Calculated properties

formula; symmetry; theory; remark; result
orthorhombic CaCuC₂; Amm2; HSE06; without LO-TO splitting; highest Γ-point phonon frequency 1610 cm^-1
hexagonal BaCuSn; P6₃/mmc; LDA; -; mean density of states in a window of roughly ±0.2 eV centred on E_F 0.795 states/eV per atom
K2CdZnF6; Fm-3m; PET-MAD-S 1.6 (machine-learned potential); -; bulk modulus B_0 74 GPa
ScSb2O4Cl; P4/mmm; SCAN+rVV10; -; formation enthalpy -2.24 eV atom⁻¹